{"formula": "cubic trimolybdenum silicide", "sg": "Pm-3n", "case": "Cr3Si-type crystal, [110] tensile test, cell otherwise free to relax", "xc": "r²SCAN", "volumetric strain at a tensile strain of 15% [%]": 6.4, "volumetric strain at a tensile strain of 17.5% [%]": 7.3}
{"formula": "gallium zinc oxide (amorphous, 5 Ga per 1 Zn)", "case": "Ga atom (bonded to 4 O; 3.29 Å from the defect) at interstitial H (charge -1; as a hydroxyl; nearest metals Ga at 2.4 Å, Ga at 2.5 Å, Ga at 2.8 Å, Ga at 3.0 Å and Ga at 3.2 Å)", "xc": "HSE06 on r²SCAN geometries", "remark": "such values missed their lab check; a learned potential made the glass; metals trap two of the electrons; includes a lasting rearrangement of the glass", "⁷¹Ga quadrupolar coupling constant C_Q [MHz]": 22.2}